Calculated properties

rev-vdW-DF2 run on VSnSe3Te (Cm) finished: calculated VBM–CBM gap = 0.00 eV
HSE06 run on Pd4Ag5 (Immm), +1.5% biaxial strain in the (100) plane finished: calculated VBM–CBM gap = 0.00 eV
PBEsol+DMFT run on SrMnSn (P4/nmm), at 1 GPa finished: calculated VBM–CBM gap = 0.00 eV
HSE06 run on K2Fe2AlGaH12 (C2), +3% biaxial strain in the (001) plane, other dimensions held finished: calculated VBM–CBM gap = 3.46 eV
HSE06 run on PbZn5Se4Te2 (P3m1), on the lattice of PbCd5Se4Te2 (remark: doubtful: a control may not isolate what it is meant to, or may not be quite as described) finished: calculated VBM–CBM gap = 0.38 eV
EV93 run on MgBe4SSe4 (R3m), +3% biaxial strain in the (10-10) plane finished: calculated VBM–CBM gap = 2.52 eV
WC run on Ge3Si4C3 (R3m), on the lattice of Sn3Si4C3 finished: calculated VBM–CBM gap = 0.00 eV
r2SCAN run on Pb2ZnWO6 (lead zinc tungstate) (Fm-3m) finished: calculated VBM–CBM gap = 3.02 eV
PBEsol run on CsRbV2N4 (F-43m), -1.2% biaxial strain in the (001) plane finished: calculated VBM–CBM gap = 0.55 eV
HSE06 run on PbCd2SeTe2 (P3m1), at 1 GPa finished: calculated VBM–CBM gap = 1.09 eV
HSE06+D3 run on C4H4Br2 (P-1), on the lattice of C4H4I2 finished: calculated VBM–CBM gap = 3.96 eV
WC run on VCo2Ga (Fm-3m) finished: calculated VBM–CBM gap = 0.00 eV
r2SCAN run on Nb2VNi (Ama2) finished: calculated VBM–CBM gap = 0.00 eV
PBEsol+DMFT run on Ti2CoPd2Si4 (P-3m1), -0.8% uniaxial strain along [11-20] finished: calculated VBM–CBM gap = 0.00 eV
rVV10 run on Rh5Co (P-3m1) finished: calculated VBM–CBM gap = 0.00 eV
MS0 run on AgSc2AsSe2 (I-4m2) finished: calculated VBM–CBM gap = 1.26 eV
HSE06+D3(BJ) run on Na2Lu2SbCl5 (I4/mmm), at 1 GPa finished: calculated VBM–CBM gap = 0.88 eV
PBEsol run on La4As2SbBi (P2/m), +1.2% uniaxial strain along [100] finished: calculated VBM–CBM gap = 0.00 eV
HSE12s run on Zn2InSb2 (I4/mmm), +1.2% biaxial strain in the (110) plane finished: calculated VBM–CBM gap = 0.00 eV
DD-PBE0 run on Ag2SnCl6 (R-3), -1% biaxial strain in the (0001) plane finished: calculated VBM–CBM gap = 3.97 eV
LAK run on TaV2Ge2 (P4/mbm), +2% uniaxial strain along [100], other dimensions held finished: calculated VBM–CBM gap = 0.00 eV
HSE06 run on ScPb2TaO6 (P21/c), at 6 GPa finished: calculated VBM–CBM gap = 3.67 eV
LDA run on HfZr5GaSb2 (Amm2) finished: calculated VBM–CBM gap = 0.00 eV
HSE06 run on UWN4 (P4/mmm), +0.5% biaxial strain in the (001) plane finished: calculated VBM–CBM gap = 0.00 eV